Simulation summary

Calculations on lithium barium aluminum germanide (LiBa2AlGe2) in Ibam with Boltzmann equation in r²SCAN+rVV10 yield a share of the lattice thermal conductivity that is tunnelling between modes at 300 K by the Boltzmann equation in r2SCAN of 3.00 % and a mean width of the phonons, as a share of their frequency, at 300 K by the Boltzmann equation in r2SCAN of 2.10 %.
Calculations on CeSiO4 in I41/amd with Boltzmann equation in r²SCAN yield a share of the lattice thermal conductivity that is tunnelling between modes at 300 K by the Boltzmann equation in r2SCAN of 3.00 %, a ratio of the best direction's lattice thermal conductivity to the worst's at 300 K by the Boltzmann equation in r2SCAN of 1.26, a lattice thermal conductivity in its worst direction at 300 K by the Boltzmann equation in r2SCAN of 10.29 W/(m K), a mean width of the phonons, as a share of their frequency, in r2SCAN at 300 K of 1.2 % and a mean lattice thermal conductivity in r2SCAN at 300 K of 11.2 W/(m K).